HSE06 run on C2H20CuLi2N6O22P6 [P-1], (001) surface, ending in H (out of LiH) over HN (out of HNO), H (out of CH), N, C (out of CH), O (out of HNO), H, Li (out of LiH) and HN, from the bulk band edges finished: IP = 7.5 eV
HSE06 run on KC6O3NH2Cl2 [P-1], (001)-oriented surface, Cl termination above H, from the bulk band edges finished: IP = 5.9 eV
HSE06 run on rutile SnO2 [P42/mnm], (110) surface, ending in O over Sn2O2, from the bulk band edges finished: IP = 9.2 eV [expt.: SnO2 (P42/mnm): ionisation energy = 7.9 eV]
HSE06 run on CaMoO4 [C2/m], (001)-oriented surface, 2 O termination above Ca, from the bulk band edges finished: IP = 8.2 eV
HSE06 run on Ti2Ru3As2 [R3m], (01-12)-oriented surface, a half-occupied layer of Ru termination above As, from the bulk band edges finished: IP = 4.7 eV
HSE06 run on Y6MnSi2S14 [P3], (10-10)-oriented surface, a half-occupied layer of Mn termination above S, from the bulk band edges finished: IP = 5.4 eV
r2SCAN+rVV10 run on defect chalcopyrite ZnGa2Te4, (110)-oriented surface, a half-occupied layer of GaTe2 termination above Te, from the bulk band edges finished: IP = 5.7 eV
r2SCAN+rVV10 run on Tl5Se2I [I4/mcm], (101)-oriented surface, a half-occupied layer of Tl termination above Se, from the bulk band edges finished: IP = 4.1 eV
r2SCAN+rVV10 run on K2SeBr6 [P4/mnc], (201)-oriented surface, a half-occupied layer of Br termination above a half-occupied layer of Br, a half-occupied layer of K2Br2, a half-occupied layer of Br, Se, a half-occupied layer of Br and K2Br2, from the bulk band edges finished: IP = 6.7 eV
HSE06 run on MoSb2O6 [P-1], (001)-oriented surface, 4 O termination above 4 Sb, from the bulk band edges finished: IP = 7.7 eV
r2SCAN run on YIrO4 [P21/c], (10-1)-oriented surface, 2 O termination above O, from the bulk band edges finished: IP = 6.0 eV
r2SCAN+U run on Cs2Mn(SO4)2·6H2O [P21/c], (10-2) surface, ending in H over H and H, from the bulk band edges finished: IP = 5.1 eV
r2SCAN+rVV10 run on TlNdTe2 [R-3m], (0001)-oriented surface, a half-occupied layer of Tl termination above Te, from the bulk band edges (remark: 4f levels left out) finished: IP = 3.6 eV
r2SCAN+rVV10 run on InTeCl [P21/c], (100) surface, ending in TeCl over In, from the bulk band edges finished: IP = 6.5 eV
HSE06 run on NaMn2H2Si3BO11 [P-1], (01-1)-oriented surface, O termination above H (out of HO), O, H, O (out of HO) and SiO, from the bulk band edges finished: IP = 7.4 eV
r2SCAN run on SrZrN2 [R-3m], (10-14)-oriented surface, N termination above SrZr, from the bulk band edges finished: IP = 3.0 eV
r2SCAN run on CaPd3Ti4O12 [Im-3], (110)-oriented surface, 2 O termination above O, from the bulk band edges finished: IP = 5.9 eV
r2SCAN run on LiNbO3-type MgTiO3 [R3c], (11-20) surface, ending in O over O and O, from the bulk band edges finished: IP = 7.4 eV
r2SCAN+rVV10 run on V2Se3 [C2/m], (20-1)-oriented surface, Se termination above Se and Se, from the bulk band edges finished: IP = 5.5 eV
r2SCAN run on Ca4MgS5 [Immm], (010)-oriented surface, Ca4MgS5 termination above Ca4MgS5, from the bulk band edges finished: IP = 5.0 eV
HSE06 run on NbP2S8 [P-4n2], (001)-oriented surface, S termination above 2 S, P and S, from the bulk band edges finished: IP = 6.2 eV
r2SCAN run on AgAuS4 [P2/c], (110)-oriented surface, S termination above S, from the bulk band edges finished: IP = 5.5 eV
r2SCAN run on MgBeSe2 [I-42d], (102) surface, ending in Se over Mg2Be2Se2, from the bulk band edges finished: IP = 6.3 eV
HSE06 run on CuMg2InSe4 [Cm], (110)-oriented surface, Se termination above Mg, Se and In, from the bulk band edges finished: IP = 5.1 eV
HSE06 run on Bi2ZnF12 [P-1], (010) surface, ending in half a plane of F over Bi, half a plane of F and Zn, from the bulk band edges finished: IP = 12.3 eV
r2SCAN run on dolomite CaMg(CO3)2 [R-3], (10-14)-oriented surface, O termination above O and CaMgC2O2, from the bulk band edges finished: IP = 7.0 eV
r2SCAN+U run on double perovskite Ba2CoWO6, (111)-oriented surface, a half-occupied layer of Co termination above BaO3, from the bulk band edges finished: IP = 4.5 eV
HSE06 run on Ca2MnO4 [I4/mmm], (101) surface, ending in MnO over O, from the bulk band edges finished: IP = 6.2 eV
r2SCAN+U run on TbFe3(BO3)4 [R32], (11-23)-oriented surface, O termination above 3 O, from the bulk band edges (remark: 4f levels left out) finished: IP = 7.2 eV
HSE06 run on Ba6ZrO8 [Fm-3m], (100)-oriented surface, O termination above Ba4O2, from the bulk band edges finished: IP = 4.0 eV
r2SCAN run on argyrodite Li6O(PO4)Br, (211)-oriented surface, Br (out of O2PBr) termination above Li, O and 2 Li, from the bulk band edges finished: IP = 7.1 eV
r2SCAN+U run on SnVO4 [Cmmm], (010)-oriented surface, O termination above SnVO2, from the bulk band edges finished: IP = 6.3 eV